DFT results

Pt₅TlP (P4/mmm) by DFT-r2SCAN -> imaginary part of the interband dielectric function at 3 eV 14, imaginary part of the interband dielectric function at 5 eV 7.4
BaRhAl₂ (Cmcm) by DFT-r2SCAN -> imaginary part of the interband dielectric function at 3 eV 7.1, imaginary part of the interband dielectric function at 5 eV 5.7
LuFeC₂ (Amm2) by DFT-r2SCAN -> imaginary part of the interband dielectric function at 3 eV 11, imaginary part of the interband dielectric function at 5 eV 6.4
YInGe₂ (P4/mmm) by DFT-r2SCAN -> imaginary part of the interband dielectric function at 3 eV 13, imaginary part of the interband dielectric function at 5 eV 6.5
LaAg2Sn2 (P21/m) by DFT-r2SCAN -> imaginary part of the interband dielectric function at 3 eV 13, imaginary part of the interband dielectric function at 5 eV 6.2
PuAuBi₂ (P4/nmm) by r²SCAN+rVV10 -> imaginary part of the interband dielectric function at 0.5 eV 82, imaginary part of the interband dielectric function at 0.75 eV 59, imaginary part of the interband dielectric function at 1 eV 40, imaginary part of the interband dielectric function at 1.25 eV 35, imaginary part of the interband dielectric function at 1.5 eV 25, imaginary part of the interband dielectric function at 2 eV 25
Y₃Pd₇Ge₂ (I4/mmm) by DFT-r2SCAN -> imaginary part of the interband dielectric function at 3 eV 14, imaginary part of the interband dielectric function at 5 eV 7.5
Pd4Cu3Zn (I4/mmm) by DFT-r2SCAN -> imaginary part of the interband dielectric function at 0.5 eV 15, imaginary part of the interband dielectric function at 0.75 eV 18, imaginary part of the interband dielectric function at 1 eV 22, imaginary part of the interband dielectric function at 1.25 eV 32, imaginary part of the interband dielectric function at 1.5 eV 28, imaginary part of the interband dielectric function at 2 eV 20